First-principles data

a-InGaZnO$_{4}$, O atom (neighbours Ga at 1.91 Å (which has 4 O), In at 2.21 Å (4 O), In at 2.33 Å (6 O), In at 2.42 Å (6 O); 1.95 Å from the defect) at an O vacancy (charge +2; the missing O was bonded to 3 In and 1 Zn; nearest metals In at 2.2 Å, Zn at 2.3 Å, In at 2.4 Å, In at 2.6 Å and Ga at 3.1 Å) by r2SCAN (remark: not checked against measurements; a learned potential made the glass; without the cell's charged background, about 0.2 eV higher per unit of positive charge; with the core hole its sign may differ) -> initial-state O 1s core-level shift (CLS) from the mean O binding energy in the defect-free film 1.05 eV, initial-state ΔBE(O 1s) vs. the same atom without the defect 1.21 eV
amorphous multicomponent oxide with In, Ga and Zn cations in a mole ratio of 1:3:2, O atom (bonded to 1 In, 1 Ga and 3 Zn; 3.98 Å from the defect) at interstitial H (charge -1; as H on metal; nearest metals In at 1.7 Å, Zn at 1.9 Å, Ga at 2.3 Å, Ga at 2.9 Å and In at 3.3 Å) by r2SCAN (remark: not checked against measurements; a learned potential made the glass; usually not the lowest form at this charge; without the cell's charged background, about 0.2 eV higher per unit of positive charge; with the core hole its sign may differ) -> initial-state O 1s core-level shift (CLS) from the mean O binding energy in the defect-free film -0.26 eV, initial-state ΔBE(O 1s) vs. the same atom without the defect -0.14 eV